First-principles data

MFM capacitor at V = 0 (film: Pca21 HfO₂ (001), both electrodes: W (110)), 8 cation planes thick, bcc W strained to fit the film, abrupt single-domain model, polarization counted from cubic fluorite, with 1/2 O removed and 1/2 N added for each outermost cation at its top interface, polarized away from the top interface, at the interface that the polarization points toward by r2SCAN+rVV10 (remark: not checked against measurements) -> N_contacts/A for O(film)–W(electrode) 8.9 per nm², d_min(O_film–W_electrode) 2.02 angstrom, avg. contact length, film O to electrode W 2.11 angstrom, N_contacts/A for Hf(film)–W(electrode) 30.6 per nm², d_min(Hf_film–W_electrode) 2.82 angstrom, avg. contact length, film Hf to electrode W 3.27 angstrom